Q: What does MN15 give for CdZn₃Te₃Se (No. 25) (remark: doubtful: it includes the strain energy of another functional's geometry)?
A: The mixing energy relative to CdZn₃Se₄ and CdZn₃Te₄ in the Pmm2 structure is 15.65 meV/atom.